According to HSE06, BaSr4Fe5O15 in Cmmm, no. 65 has a calculated gap of one spin of 1.84 eV.
According to r²SCAN, CaMg30HfO32 in P4/mmm, no. 123 has a nearest neighbours (Mg–O) of 2.02 Å, a nearest neighbours (Hf–O) of 2.09 Å and a nearest neighbours (Ca–O) of 2.17 Å.
At the r²SCAN level, BaBiO(BO3) in C2/m, no. 12 shows a hole mass (along b) of 2.3 m_e, a hole mass (at 27° from [10−1]) of 5.5 m_e and a hole mass (at 10° from [101]) of 46 m_e.
According to r2SCAN+rVV10, Sr2MnGaTe5 in Cmc21, no. 36 has a band centre from the Fermi level (filled shells, Te 5s) of -10.67 eV, an electrons per atom (filled shells, Te 5p) of 4.8 and a band centre from the Fermi level (filled shells, Te 5p) of -2.11 eV.